{"formula": "ScSbSTe2", "case": "two-dimensional (2D) nanosheet", "xc": "GGA-PBEsol", "theoretical smallest direct gap [eV]": 1.164}
{"formula": "ordered Al0.8In0.2N", "sg": "#166", "xc": "GGA-PBE", "mean electron effective mass [m_e]": 0.49}
{"formula": "niobium nitride (NbN)", "sg": "#109", "xc": "r²SCAN", "theoretical band gap [eV]": 0.56, "observed": "NbN (phase not stated): band gap = 0 eV (a metal, no gap)"}
{"formula": "BiSbSTe2", "sg": "R3m", "xc": "PBE+D3(BJ)", "mean electron effective mass [m_e]": 0.23}
{"formula": "Cd7HgSe6Te2", "sg": "Amm2", "xc": "PET-OMAD-S (machine-learned potential)", "remark": "without LO-TO splitting", "highest zone-center phonon frequency [cm-1]": 187}
{"formula": "CdIn2Se2Te2", "sg": "#5", "case": "+1.5% uniaxial strain along [100]", "xc": "LDA", "volume [Å³/atom]": 30.6}
{"formula": "ordered Hf0.25Ti0.75O2", "sg": "#12", "xc": "MACE-MPA-0+D3(BJ) (machine-learned potential)", "volume [Å³/atom]": 11.0}
{"formula": "cesium rubidium fluoride (Cs2RbF3)", "sg": "#139", "case": "-1.2% biaxial strain in the (110) plane", "xc": "rSCAN", "theoretical band gap [eV]": 5.77}
{"formula": "Hf2Zr3N5", "sg": "I4/mmm", "case": "on the lattice of Hf2Ti3N5", "xc": "LDA", "theoretical band gap [eV]": 0.00}
{"formula": "Rb2WO4", "sg": "Fd-3m", "xc": "GGA-PBEsol", "hole mass (harmonic mean over directions) [m_e]": 3.247}
{"formula": "intermetallic PdAuAg6", "sg": "#123", "case": "-0.8% biaxial strain in the (001) plane", "xc": "vdW-DF-cx", "theoretical band gap [eV]": 0.00}
{"formula": "Al2AsSb", "sg": "R3m", "xc": "LDA", "remark": "without LO-TO splitting", "highest zone-center phonon frequency [cm-1]": 361}
{"formula": "ordered CuIn0.5Ga0.5O2", "sg": "#164", "xc": "GGA-PBE", "theoretical smallest direct gap [eV]": 0.846}
{"formula": "lanthanum scandium aluminum oxide (La2ScAlO6)", "sg": "#123", "case": "at 5 GPa", "xc": "HSE03", "theoretical band gap [eV]": 4.11}
{"formula": "Mg4As2S", "sg": "P-6m2", "xc": "HSE06+D3(BJ)-ATM", "theoretical smallest direct gap [eV]": 1.391}
{"formula": "barium aluminum tin oxide (BaAl2SnO6)", "sg": "#123", "xc": "GGA-PBE", "density of states within about 0.2 eV of the Fermi level [states/eV per atom]": 0.238}
{"formula": "ordered Sc0.5In0.25Al0.25N", "sg": "#10", "xc": "r²SCAN", "remark": "doubtful: it includes the strain energy of another functional's geometry", "formation energy [eV/atom]": -1.34}
{"formula": "lead strontium titanium oxide (PbSrTi2O6)", "sg": "#225", "xc": "MACE-MPA-0+D3(BJ) (machine-learned potential)", "bulk modulus [GPa]": 182}
{"formula": "Pb3HfTi2O9", "sg": "Cmmm", "case": "at 12 GPa", "xc": "GGA-PBEsol", "volume [Å³/atom]": 12.0}
{"formula": "ordered W0.25Mo0.75S2", "sg": "#25", "case": "+1% biaxial strain in the (010) plane", "xc": "HSE06@PBE", "theoretical band gap [eV]": 1.23}
{"formula": "ordered GeS0.25Se0.75", "sg": "#2", "xc": "rev-vdW-DF2", "mean electron effective mass [m_e]": 0.24}
{"formula": "ZrTe2", "case": "sheet, +3% biaxial strain in its plane", "xc": "r²SCAN", "electron affinity [eV]": 4.92}
{"formula": "intermetallic NaYBi", "sg": "#139", "case": "-1.5% biaxial strain in the (001) plane", "xc": "revPBE", "density of states within about 0.2 eV of the Fermi level [states/eV per atom]": 0.449, "energy relative to the unstrained cell [meV/atom]": 4.371, "mean in-plane stress, positive in tension [GPa]": -1.578}
{"formula": "BiInSb2Te6", "sg": "#160", "xc": "PBE+D3(BJ)", "formation energy [eV/atom]": -0.18}